derived from displacements and Berry phases for the dielectric response (r2SCAN) gives SrMnTeO6 (space group P312) a lowest polar phonon frequency of 127 cm⁻¹.
derived from displacements and Berry phases for the dielectric response (r2SCAN+U) gives ZnCo3Fe8O16 (space group P-4m2) a lowest polar phonon frequency of 319 cm⁻¹.
derived from displacements and Berry phases for the dielectric response (r2SCAN) gives Cd2MnSnO6 (space group R3) a lowest polar phonon frequency of 158 cm⁻¹.
derived from displacements and Berry phases for the dielectric response (r2SCAN) gives CaLaCrTiO6 (space group Pc) a lowest polar phonon frequency of 92 cm⁻¹.